Calculated properties

- pyrite-type PbO2, Se atom occupying an O lattice site, 1 out of 16: MS1 computed energy gap between occupied and unoccupied states 0.000 eV
- ordered Ge2.5Si4.5C in Pm, #6: HSE06 computed energy gap between occupied and unoccupied states 0.130 eV
- Mg3Zn3S4Te2 in P3m1, #156, neutral vacancy on the Te sublattice (next to 4 Mg), 36-site supercell: LDA computed energy gap between occupied and unoccupied states 0.067 eV
- In4Al3Sb7 in Cm, neutral In vacancy (site 1 of 4), 42-atom cell: r2SCAN+rVV10 (remark: doubtful: the moment doesn't fit the electron count, so bands are partly filled on this k-mesh) computed energy gap between occupied and unoccupied states 0.000 eV
- ordered Sn0.25Ge0.625Si0.125 in Pmm2, #25, As atom occupying a Si lattice site, 1 out of 4: LDA computed energy gap between occupied and unoccupied states 0.000 eV
- K2Sn2S5 in C2/c, #15, As atom occupying a S lattice site (site 1 of 3), 1 out of 20: HSE03 computed energy gap between occupied and unoccupied states 1.283 eV, net spin magnetic moment per cell 1 Bohr magnetons, maximum site-projected spin moment 0.521 Bohr magnetons
- L12 Pd3Sn in Pm-3m, #221: HISS computed energy gap between occupied and unoccupied states 0.000 eV
- Ta2Nb5N7 in P-6m2, #187, C atom occupying a N lattice site (site 3 of 4), 14.3% C doping: HSE06 computed energy gap between occupied and unoccupied states 0.000 eV
- β-LiVPO5, Zn atom occupying a Li lattice site, 1 out of 4: PBEsol+U computed energy gap between occupied and unoccupied states 0.000 eV
- wurtzite-derived ZnSiN2, Pd atom occupying a Si lattice site, 1 out of 8: DD-r2SCANH computed energy gap between occupied and unoccupied states 1.979 eV, net spin magnetic moment per cell 2 Bohr magnetons, maximum site-projected spin moment 0.715 Bohr magnetons
- MgSn4Te5 in C2/m, neutral Te vacancy (site 2 of 3), 30-atom cell: GGA-PBEsol computed energy gap between occupied and unoccupied states 0.000 eV
- TlSe-type InGaTe2 in I4/mcm, Rh substituting for Ga, 1 in 8: HSE06 computed energy gap between occupied and unoccupied states 0.127 eV
- r-BN in R3m, #160, neutral B self-interstitial, 50-site supercell: DD-r2SCANH computed energy gap between occupied and unoccupied states 2.845 eV, net spin magnetic moment per cell 1 Bohr magnetons, maximum site-projected spin moment 0.158 Bohr magnetons
- TiSn3S2Se6 in P3m1, #156, neutral Se antisite on the S site (site 2 of 2), 36-site supercell: LDA computed energy gap between occupied and unoccupied states 0.000 eV
- GaS in R-3m, #166, Ru atom occupying a S lattice site, 1 out of 14: HSE06 computed energy gap between occupied and unoccupied states 1.187 eV, net spin magnetic moment per cell 2 Bohr magnetons, maximum site-projected spin moment 1.727 Bohr magnetons
- ordered HgSe0.5Te0.5 in R3m, #160: TM computed energy gap between occupied and unoccupied states 0.000 eV
- ordered WSe1.5Te0.5 in Pmm2, #25, neutral vacancy on the W sublattice (site 4 of 4), 24-site supercell: rVV10 computed energy gap between occupied and unoccupied states 0.000 eV
- Ag2CdGeSe3Te in Cm, Pb substituting for Ge, 1 in 4: r²SCAN computed energy gap between occupied and unoccupied states 0.000 eV
- LaPSe in Pnma, neutral Se vacancy, 24-atom cell: HSE06 computed energy gap between occupied and unoccupied states 0.000 eV
- ordered CaSe0.8Te0.2 in I4/m, #87, neutral H in an interstitial position, 30-site supercell: M05-2X computed energy gap between occupied and unoccupied states 3.837 eV, net spin magnetic moment per cell 1 Bohr magnetons, maximum site-projected spin moment 0.261 Bohr magnetons
- Ga2AlAsSb2 in P2, #3, Sn atom occupying a Sb lattice site (site 3 of 3), 1 out of 8: HSE06 computed energy gap between occupied and unoccupied states 0.000 eV
- Mg3Cd2ZnTe6 in P-4m2, #115, Sb atom occupying a Te lattice site (site 2 of 3), 1 out of 24: LDA computed energy gap between occupied and unoccupied states 0.000 eV
- InBiTe in Pnma, #62, Sb atom occupying a Te lattice site, 12.5% Sb doping: B3PW91 computed energy gap between occupied and unoccupied states 0.000 eV
- RbMg4Bi3 in P4/mmm, #123, Sr atom occupying a Rb lattice site, 1 out of 4: SG4 computed energy gap between occupied and unoccupied states 0.000 eV
- CsNaPbF6 in P312, #149, neutral vacancy on the F sublattice, 27-site supercell: evGW0@r2SCAN computed energy gap between occupied and unoccupied states 4.378 eV
- GaAl3N3P in Cm, #8: vdW-DF3-opt2 computed energy gap between occupied and unoccupied states 0.157 eV
- GeTe2 in I-4: GGA-PBEsol computed energy gap between occupied and unoccupied states 0.000 eV
- TiMo2Se2Te4 in P3m1, #156: M06-SX computed energy gap between occupied and unoccupied states 0.031 eV
- Ba3Sb2P in P-62m, #189, Sn atom occupying a Sb lattice site, 25% Sn doping: SCAN computed energy gap between occupied and unoccupied states 0.000 eV
- hexagonal LaH3O3, neutral vacancy on the H sublattice, 28-site supercell: HSE06 computed energy gap between occupied and unoccupied states 2.654 eV, net spin magnetic moment per cell 1 Bohr magnetons, maximum site-projected spin moment 0.901 Bohr magnetons
- LiBC in P63/mmc, #194, Zn atom occupying a B lattice site, 1 out of 18: GGA-PBEsol computed energy gap between occupied and unoccupied states 0.000 eV
- W3MoS5Te3 in P3m1, #156: r2SCAN-L computed energy gap between occupied and unoccupied states 0.000 eV